Relaxed structures from a DFT study of the Ga vacancy at the threading edge (a-type) dislocation in GaN (P63mc)

They can include metastable forms and reference structures, such as a clean host or a free molecule. Learned potentials proposed many of the starting structures, and made any amorphous part.

The defect in the dipole's cell (Ga339N340, net moment 1 μB), relaxed in r2SCAN:
679
Lattice="27.1075 0 -0.0001 1.6682 27.6389 -0.0003 0 0 10.3674" pbc="T T T"
Ga 16.12 0.286 0
Ga 26.233 0.37 -0.001
Ga 12.72 0.475 0
Ga 9.316 0.659 -0.001
Ga 18.023 8.415 -0.001
Ga 19.619 11.146 0.001
Ga 16.586 11.305 -0.001
Ga 21.159 13.855 0.009
Ga 18.165 14.037 -0.001
Ga 16.823 17.034 0.013
Ga 25.498 17.019 -0.001
Ga 13.804 17.243 0.002
Ga 10.729 17.383 0
Ga 17.618 22.542 0.004
Ga 24.662 22.506 0.012
Ga 19.445 25.138 0.002
Ga 22.837 25.114 0.001
Ga 16.025 25.333 0.001
Ga 26.26 25.268 0.001
Ga 12.634 25.518 -0.001
N 23.765 19.736 1.842
N 18.024 8.425 1.948
N 21.159 8.374 1.947
N 24.298 8.428 1.945
N 14.931 8.572 1.947
N 27.401 8.581 1.943
N 3.316 8.806 1.934
N 11.915 8.788 1.939
N 6.133 9.203 1.886
N 9.097 9.184 1.889
N 19.627 11.167 1.94
N 22.693 11.165 1.938
N 16.594 11.321 1.941
N 25.732 11.316 1.936
N 1.62 11.548 1.936
N 13.603 11.543 1.94
N 4.557 11.839 1.921
N 10.67 11.829 1.924
N 7.617 11.952 1.917
N 21.158 13.906 1.935
N 24.157 14.039 1.924
N 18.168 14.055 1.932
N 15.194 14.305 1.942
N 27.133 14.295 1.935
N 3.01 14.534 1.932
N 12.213 14.534 1.936
N 6.068 14.668 1.931
N 9.162 14.667 1.932
N 22.6 16.732 1.879
N 19.727 16.772 1.898
N 25.529 17.031 1.937
N 16.797 17.055 1.949
N 1.427 17.249 1.936
N 13.793 17.261 1.942
N 4.499 17.386 1.938
N 7.614 17.435 1.94
N 10.727 17.392 1.941
N 18.602 19.767 1.878
N 26.813 19.943 1.922
N 15.518 19.968 1.931
N 2.838 20.077 1.939
N 12.385 20.098 1.944
N 6.019 20.157 1.944
N 9.209 20.165 1.946
N 19.48 0.171 1.965
N 22.832 0.199 1.965
N 16.125 0.256 1.967
N 26.23 0.336 1.963
N 12.725 0.445 1.967
N 2.534 0.509 1.964
N 9.318 0.638 1.971
N 5.941 0.662 1.97
N 17.838 2.918 1.961
N 21.153 2.888 1.96
N 24.484 2.944 1.96
N 14.496 3.034 1.964
N 0.75 3.08 1.961
N 11.095 3.235 1.969
N 4.168 3.269 1.967
N 7.634 3.443 1.981
N 19.527 5.622 1.956
N 22.789 5.628 1.955
N 16.261 5.698 1.958
N 26.07 5.715 1.956
N 2.286 5.88 1.96
N 12.961 5.855 1.963
N 9.559 6.127 1.974
N 5.7 6.153 1.972
N 21.117 22.284 1.962
N 17.599 22.521 1.973
N 24.671 22.471 1.975
N 14.214 22.734 1.959
N 28.089 22.683 1.955
N 4.314 22.819 1.954
N 7.614 22.879 1.955
N 10.904 22.851 1.957
N 19.447 25.105 1.974
N 22.832 25.078 1.972
N 26.261 25.235 1.964
N 16.025 25.306 1.967
N 2.563 25.412 1.96
N 12.633 25.497 1.964
N 5.939 25.55 1.961
N 9.284 25.585 1.963
Ga 19.489 2.021 2.59
Ga 22.827 2.047 2.59
Ga 16.146 2.107 2.591
Ga 26.198 2.175 2.591
Ga 12.759 2.293 2.594
Ga 2.495 2.351 2.593
Ga 5.926 2.524 2.596
Ga 9.335 2.501 2.597
Ga 21.158 4.729 2.59
Ga 17.876 4.76 2.59
Ga 24.448 4.784 2.589
Ga 0.663 4.916 2.589
Ga 14.575 4.877 2.591
Ga 4.055 5.109 2.594
Ga 11.202 5.078 2.595
Ga 7.642 5.312 2.634
Ga 16.427 7.537 2.593
Ga 19.576 7.46 2.592
Ga 22.744 7.466 2.591
Ga 25.901 7.552 2.59
Ga 1.9 7.704 2.59
Ga 13.332 7.684 2.593
Ga 4.91 7.917 2.59
Ga 10.32 7.897 2.593
Ga 21.159 10.204 2.592
Ga 18.067 10.258 2.594
Ga 24.256 10.261 2.591
Ga 15.026 10.415 2.591
Ga 27.304 10.421 2.588
Ga 3.192 10.648 2.584
Ga 12.035 10.634 2.587
Ga 6.112 10.993 2.584
Ga 9.116 10.98 2.585
Ga 19.622 12.985 2.595
Ga 22.696 12.982 2.591
Ga 25.72 13.149 2.583
Ga 16.606 13.157 2.589
Ga 1.594 13.392 2.583
Ga 13.628 13.391 2.588
Ga 10.653 13.644 2.589
Ga 4.572 13.652 2.586
Ga 7.615 13.753 2.587
Ga 21.154 15.705 2.583
Ga 18.175 15.875 2.589
Ga 24.154 15.852 2.577
Ga 15.224 16.15 2.594
Ga 27.105 16.138 2.585
Ga 3 16.363 2.586
Ga 12.223 16.364 2.59
Ga 6.068 16.488 2.587
Ga 9.16 16.488 2.588
Ga 22.593 18.481 2.599
Ga 16.967 18.904 2.566
Ga 25.371 18.88 2.552
Ga 1.313 19.085 2.577
Ga 13.908 19.098 2.583
Ga 4.448 19.217 2.582
Ga 10.778 19.223 2.585
Ga 7.615 19.264 2.585
Ga 22.955 21.399 2.626
Ga 19.263 21.497 2.614
Ga 26.45 21.749 2.576
Ga 15.835 21.782 2.584
Ga 2.685 21.903 2.581
Ga 12.524 21.928 2.585
Ga 5.978 21.989 2.585
Ga 9.249 21.998 2.586
Ga 21.137 24.17 2.579
Ga 24.584 24.307 2.584
Ga 17.688 24.364 2.586
Ga 28.007 24.512 2.585
Ga 14.286 24.572 2.588
Ga 4.279 24.654 2.587
Ga 7.617 24.718 2.588
Ga 10.939 24.691 2.588
Ga 22.826 26.941 2.589
Ga 19.459 26.97 2.59
Ga 26.226 27.075 2.589
Ga 2.53 27.249 2.59
Ga 16.057 27.153 2.591
Ga 12.655 27.346 2.591
Ga 5.931 27.396 2.59
Ga 9.292 27.436 2.591
Ga 7.609 8.467 2.715
Ga 19.778 18.519 2.668
N 21.221 19.762 2.999
N 21.158 4.745 4.547
N 17.879 4.775 4.549
N 24.446 4.803 4.547
N 0.658 4.939 4.548
N 16.434 7.531 4.538
N 19.577 7.461 4.539
N 22.743 7.467 4.538
N 25.894 7.549 4.535
N 1.881 7.692 4.53
N 13.348 7.668 4.534
N 4.873 7.889 4.52
N 10.354 7.868 4.524
N 7.607 8.169 4.507
N 18.059 10.241 4.534
N 21.159 10.194 4.533
N 24.262 10.247 4.531
N 15.012 10.387 4.533
N 27.315 10.398 4.529
N 3.201 10.627 4.525
N 12.024 10.61 4.529
N 9.1 10.935 4.505
N 6.126 10.95 4.503
N 19.609 12.959 4.528
N 22.705 12.96 4.525
N 16.572 13.111 4.528
N 25.747 13.114 4.522
N 1.613 13.368 4.527
N 13.607 13.364 4.532
N 4.588 13.628 4.52
N 10.635 13.619 4.523
N 7.614 13.731 4.517
N 21.148 15.663 4.509
N 18.11 15.792 4.517
N 24.195 15.794 4.507
N 15.198 16.122 4.535
N 27.122 16.114 4.526
N 3.015 16.344 4.528
N 12.204 16.343 4.532
N 6.073 16.475 4.528
N 9.153 16.474 4.529
N 22.715 18.355 4.502
N 16.881 18.884 4.515
N 25.417 18.862 4.506
N 1.336 19.072 4.529
N 13.871 19.085 4.535
N 4.458 19.213 4.535
N 10.763 19.218 4.537
N 7.613 19.262 4.537
N 2.691 21.92 4.546
N 5.98 22.003 4.546
N 9.248 22.011 4.547
N 19.489 2.044 4.554
N 16.144 2.132 4.556
N 22.829 2.075 4.553
N 26.2 2.21 4.552
N 12.755 2.324 4.559
N 2.497 2.386 4.557
N 5.928 2.549 4.567
N 9.331 2.526 4.568
N 14.58 4.894 4.551
N 4.05 5.135 4.558
N 11.205 5.101 4.56
N 7.638 5.325 4.593
N 19.577 18.352 4.555
N 19.2 21.521 4.595
N 23.081 21.5 4.6
N 15.819 21.795 4.558
N 26.473 21.765 4.551
N 12.519 21.94 4.55
N 21.135 24.186 4.561
N 17.679 24.406 4.557
N 24.597 24.37 4.554
N 14.279 24.603 4.555
N 28.014 24.551 4.551
N 4.283 24.684 4.551
N 7.618 24.742 4.552
N 10.936 24.715 4.553
N 19.456 26.997 4.56
N 22.827 26.97 4.559
N 26.233 27.118 4.554
N 16.05 27.189 4.558
N 2.535 27.288 4.554
N 5.935 27.427 4.557
N 12.649 27.377 4.559
N 9.291 27.461 4.559
Ga 21.144 19.291 5.006
Ga 19.48 0.196 5.183
Ga 22.838 0.231 5.181
Ga 16.119 0.285 5.183
Ga 26.235 0.374 5.182
Ga 2.537 0.545 5.182
Ga 12.719 0.478 5.183
Ga 5.941 0.686 5.182
Ga 9.315 0.662 5.183
Ga 17.837 2.938 5.181
Ga 21.155 2.908 5.181
Ga 24.486 2.97 5.18
Ga 0.751 3.111 5.179
Ga 14.494 3.059 5.18
Ga 4.168 3.303 5.179
Ga 11.093 3.265 5.18
Ga 7.633 3.455 5.182
Ga 19.528 5.63 5.18
Ga 22.788 5.637 5.179
Ga 16.265 5.704 5.178
Ga 26.067 5.725 5.176
Ga 2.28 5.891 5.171
Ga 12.966 5.861 5.173
Ga 9.556 6.15 5.17
Ga 5.702 6.181 5.169
Ga 18.023 8.412 5.183
Ga 21.159 8.367 5.182
Ga 24.299 8.418 5.18
Ga 14.932 8.551 5.183
Ga 27.399 8.563 5.179
Ga 3.307 8.783 5.177
Ga 11.921 8.763 5.18
Ga 6.163 9.146 5.156
Ga 9.063 9.126 5.158
Ga 19.62 11.144 5.185
Ga 22.699 11.144 5.183
Ga 16.575 11.286 5.184
Ga 25.748 11.288 5.179
Ga 1.632 11.523 5.176
Ga 13.59 11.516 5.179
Ga 4.577 11.811 5.173
Ga 10.648 11.799 5.175
Ga 7.616 11.927 5.172
Ga 21.157 13.866 5.178
Ga 18.127 13.993 5.187
Ga 24.189 13.991 5.181
Ga 15.171 14.275 5.18
Ga 27.153 14.27 5.174
Ga 3.029 14.512 5.177
Ga 12.192 14.51 5.181
Ga 6.075 14.653 5.177
Ga 9.153 14.652 5.179
Ga 19.659 16.617 5.228
Ga 22.637 16.612 5.207
Ga 16.775 17.032 5.169
Ga 25.543 17.016 5.16
Ga 1.441 17.234 5.178
Ga 13.773 17.244 5.183
Ga 4.506 17.379 5.18
Ga 7.613 17.43 5.18
Ga 10.716 17.383 5.182
Ga 18.471 19.737 5.232
Ga 23.829 19.731 5.218
Ga 26.837 19.942 5.181
Ga 15.468 19.966 5.189
Ga 2.848 20.083 5.18
Ga 12.364 20.101 5.184
Ga 6.02 20.164 5.18
Ga 9.203 20.171 5.182
Ga 21.127 22.327 5.239
Ga 24.708 22.533 5.184
Ga 17.576 22.566 5.19
Ga 28.096 22.716 5.18
Ga 4.317 22.843 5.18
Ga 14.205 22.762 5.184
Ga 7.614 22.899 5.181
Ga 10.9 22.872 5.182
Ga 19.437 25.135 5.184
Ga 22.843 25.109 5.183
Ga 16.017 25.342 5.184
Ga 26.269 25.278 5.183
Ga 2.567 25.449 5.182
Ga 12.628 25.526 5.183
Ga 5.942 25.578 5.181
Ga 9.283 25.609 5.182
N 21.166 19.538 6.838
N 19.48 0.176 7.149
N 22.836 0.206 7.148
N 16.122 0.261 7.15
N 26.232 0.34 7.146
N 2.534 0.51 7.148
N 17.837 2.919 7.145
N 21.154 2.889 7.144
N 24.486 2.946 7.143
N 14.495 3.036 7.147
N 0.751 3.081 7.145
N 19.527 5.622 7.139
N 22.789 5.628 7.139
N 16.261 5.698 7.142
N 26.071 5.715 7.14
N 2.287 5.88 7.144
N 12.96 5.854 7.147
N 18.024 8.423 7.131
N 21.159 8.373 7.13
N 24.299 8.427 7.129
N 14.93 8.57 7.131
N 27.402 8.579 7.128
N 3.316 8.805 7.118
N 11.914 8.787 7.122
N 6.133 9.202 7.069
N 9.096 9.184 7.073
N 19.626 11.164 7.123
N 22.694 11.162 7.121
N 16.59 11.314 7.127
N 25.734 11.312 7.122
N 1.621 11.546 7.119
N 13.601 11.541 7.124
N 4.558 11.839 7.104
N 10.669 11.828 7.107
N 7.617 11.951 7.101
N 21.159 13.897 7.104
N 18.155 14.04 7.124
N 24.165 14.03 7.116
N 15.188 14.299 7.125
N 27.136 14.291 7.118
N 3.012 14.533 7.116
N 12.21 14.532 7.12
N 6.068 14.667 7.115
N 9.161 14.667 7.116
N 19.698 16.712 7.136
N 22.619 16.703 7.115
N 25.54 17.029 7.105
N 16.782 17.05 7.118
N 1.433 17.249 7.12
N 13.783 17.261 7.126
N 4.501 17.387 7.122
N 7.613 17.435 7.124
N 10.723 17.393 7.125
N 26.833 19.938 7.13
N 15.482 19.964 7.14
N 2.847 20.078 7.129
N 12.369 20.099 7.135
N 6.02 20.158 7.131
N 9.205 20.166 7.133
N 24.699 22.508 7.147
N 14.21 22.737 7.145
N 28.093 22.686 7.14
N 4.315 22.82 7.139
N 7.613 22.88 7.14
N 10.902 22.853 7.142
N 26.267 25.244 7.148
N 2.564 25.414 7.144
N 12.632 25.499 7.149
N 5.94 25.551 7.146
N 9.284 25.586 7.148
N 12.723 0.448 7.151
N 9.317 0.638 7.155
N 5.941 0.663 7.154
N 11.095 3.235 7.152
N 4.168 3.27 7.151
N 7.634 3.444 7.165
N 9.559 6.127 7.158
N 5.701 6.153 7.156
N 18.465 19.79 7.165
N 23.851 19.764 7.15
N 21.131 22.346 7.185
N 17.585 22.546 7.152
N 19.441 25.121 7.154
N 22.841 25.095 7.154
N 16.021 25.312 7.151
Ga 22.493 18.54 7.665
Ga 19.825 18.558 7.668
Ga 19.252 21.525 7.745
Ga 23.023 21.493 7.733
Ga 19.489 2.025 7.774
Ga 16.145 2.11 7.775
Ga 22.828 2.051 7.774
Ga 26.199 2.177 7.775
Ga 12.758 2.295 7.778
Ga 2.495 2.351 7.777
Ga 5.926 2.525 7.78
Ga 9.335 2.501 7.781
Ga 21.158 4.73 7.774
Ga 17.876 4.761 7.774
Ga 24.449 4.785 7.773
Ga 0.664 4.917 7.773
Ga 14.574 4.877 7.774
Ga 4.056 5.109 7.777
Ga 11.201 5.078 7.779
Ga 7.642 5.312 7.818
Ga 16.427 7.537 7.777
Ga 19.576 7.46 7.776
Ga 22.745 7.466 7.775
Ga 25.902 7.551 7.774
Ga 1.901 7.703 7.775
Ga 13.33 7.683 7.777
Ga 4.91 7.916 7.774
Ga 10.319 7.896 7.777
Ga 21.159 10.203 7.776
Ga 18.066 10.256 7.778
Ga 24.256 10.259 7.774
Ga 15.023 10.412 7.777
Ga 27.306 10.42 7.773
Ga 3.192 10.647 7.768
Ga 12.033 10.633 7.771
Ga 6.112 10.992 7.768
Ga 9.115 10.98 7.769
Ga 19.623 12.983 7.776
Ga 22.694 12.981 7.772
Ga 16.599 13.148 7.777
Ga 25.725 13.145 7.771
Ga 1.596 13.391 7.767
Ga 13.625 13.388 7.771
Ga 10.651 13.643 7.772
Ga 4.573 13.651 7.77
Ga 7.614 13.752 7.77
Ga 21.156 15.685 7.782
Ga 18.145 15.862 7.783
Ga 24.172 15.851 7.766
Ga 15.216 16.147 7.769
Ga 27.108 16.136 7.762
Ga 3.003 16.361 7.77
Ga 12.217 16.362 7.774
Ga 6.068 16.487 7.771
Ga 9.158 16.487 7.773
Ga 16.924 18.881 7.803
Ga 25.393 18.857 7.786
Ga 1.323 19.081 7.772
Ga 13.889 19.095 7.779
Ga 4.452 19.216 7.771
Ga 10.771 19.222 7.775
Ga 7.614 19.264 7.772
Ga 26.456 21.747 7.762
Ga 15.836 21.78 7.767
Ga 2.686 21.905 7.767
Ga 12.523 21.929 7.771
Ga 5.978 21.99 7.77
Ga 9.249 21.999 7.771
Ga 21.137 24.21 7.778
Ga 24.593 24.333 7.776
Ga 17.686 24.377 7.776
Ga 28.009 24.515 7.772
Ga 14.285 24.573 7.774
Ga 4.279 24.655 7.772
Ga 7.617 24.719 7.773
Ga 10.938 24.692 7.774
Ga 19.456 26.98 7.774
Ga 22.83 26.953 7.773
Ga 26.23 27.082 7.774
Ga 2.531 27.25 7.774
Ga 16.055 27.157 7.775
Ga 12.654 27.347 7.776
Ga 5.931 27.397 7.775
Ga 9.292 27.436 7.775
Ga 7.609 8.466 7.899
N 20.357 18.491 9.621
N 21.963 18.479 9.617
N 19.489 2.047 9.738
N 16.143 2.134 9.74
N 22.83 2.076 9.737
N 26.2 2.207 9.736
N 12.756 2.322 9.743
N 2.496 2.383 9.741
N 21.159 4.746 9.731
N 17.878 4.776 9.733
N 24.447 4.804 9.731
N 0.658 4.939 9.732
N 14.579 4.895 9.735
N 4.049 5.135 9.742
N 11.206 5.102 9.744
N 16.434 7.533 9.722
N 19.577 7.462 9.723
N 22.743 7.469 9.722
N 25.894 7.551 9.719
N 1.879 7.695 9.714
N 13.351 7.672 9.718
N 4.872 7.891 9.704
N 10.355 7.87 9.708
N 7.607 8.171 9.692
N 18.059 10.244 9.718
N 21.159 10.195 9.717
N 24.263 10.248 9.715
N 15.021 10.399 9.719
N 27.308 10.408 9.714
N 3.198 10.63 9.71
N 12.027 10.614 9.713
N 9.101 10.937 9.689
N 6.125 10.952 9.687
N 19.614 12.96 9.71
N 22.702 12.959 9.707
N 16.6 13.144 9.717
N 25.724 13.141 9.71
N 1.602 13.375 9.711
N 13.619 13.372 9.717
N 4.584 13.632 9.704
N 10.641 13.623 9.707
N 7.614 13.734 9.702
N 21.153 15.619 9.695
N 18.192 15.872 9.715
N 24.127 15.86 9.698
N 15.244 16.137 9.718
N 27.081 16.128 9.71
N 2.996 16.35 9.713
N 12.226 16.349 9.718
N 6.068 16.478 9.713
N 9.16 16.478 9.714
N 25.152 18.842 9.719
N 17.17 18.865 9.741
N 1.241 19.072 9.724
N 13.974 19.084 9.731
N 4.428 19.214 9.723
N 10.797 19.219 9.726
N 7.615 19.263 9.723
N 22.983 21.541 9.718
N 19.294 21.562 9.727
N 15.865 21.782 9.737
N 26.428 21.753 9.732
N 2.674 21.913 9.73
N 12.537 21.933 9.734
N 5.976 22 9.73
N 9.254 22.007 9.731
N 17.691 24.396 9.747
N 24.585 24.356 9.746
N 28.005 24.538 9.737
N 14.289 24.59 9.741
N 4.279 24.677 9.736
N 7.618 24.738 9.736
N 10.94 24.709 9.738
N 19.454 27.002 9.745
N 22.83 26.976 9.743
N 26.231 27.112 9.739
N 16.052 27.184 9.743
N 2.533 27.282 9.738
N 5.934 27.424 9.741
N 12.651 27.371 9.743
N 9.292 27.458 9.743
N 5.928 2.548 9.751
N 9.332 2.524 9.752
N 7.638 5.325 9.777
N 21.137 24.216 9.755
Ga 6.162 9.147 10.34
Ga 9.063 9.127 10.342
Ga 19.769 16.733 10.339
Ga 22.552 16.716 10.324
Ga 18.901 19.746 10.339
Ga 23.426 19.731 10.319
Ga 19.48 0.198 10.366
Ga 22.838 0.231 10.366
Ga 2.536 0.542 10.366
Ga 5.941 0.684 10.366
Ga 17.837 2.939 10.365
Ga 21.155 2.909 10.364
Ga 24.487 2.97 10.364
Ga 0.751 3.11 10.363
Ga 14.494 3.06 10.365
Ga 4.168 3.303 10.363
Ga 11.093 3.265 10.364
Ga 7.633 3.454 10.366
Ga 19.528 5.631 10.363
Ga 22.789 5.638 10.362
Ga 16.265 5.706 10.362
Ga 26.067 5.727 10.36
Ga 2.279 5.892 10.355
Ga 12.967 5.864 10.357
Ga 5.701 6.181 10.353
Ga 9.557 6.15 10.354
Ga 21.159 8.368 10.365
Ga 24.299 8.42 10.364
Ga 14.935 8.558 10.366
Ga 27.397 8.569 10.363
Ga 3.306 8.785 10.361
Ga 11.922 8.765 10.364
Ga 22.7 11.145 10.366
Ga 25.739 11.304 10.362
Ga 1.628 11.528 10.36
Ga 13.594 11.522 10.364
Ga 4.576 11.813 10.357
Ga 10.65 11.801 10.359
Ga 7.616 11.928 10.355
Ga 24.157 14.028 10.358
Ga 15.184 14.285 10.366
Ga 27.141 14.279 10.359
Ga 3.022 14.516 10.362
Ga 12.2 14.513 10.365
Ga 6.073 14.655 10.362
Ga 9.155 14.653 10.363
Ga 1.413 17.234 10.363
Ga 4.495 17.379 10.364
Ga 7.614 17.43 10.365
Ga 15.63 19.945 10.362
Ga 26.684 19.92 10.354
Ga 2.796 20.075 10.361
Ga 12.421 20.093 10.366
Ga 6.009 20.161 10.363
Ga 9.218 20.167 10.365
Ga 21.136 22.317 10.351
Ga 14.23 22.743 10.365
Ga 28.071 22.697 10.363
Ga 4.308 22.835 10.363
Ga 7.614 22.894 10.364
Ga 10.911 22.863 10.365
Ga 2.561 25.441 10.365
Ga 5.94 25.574 10.365
Ga 9.285 25.605 10.366
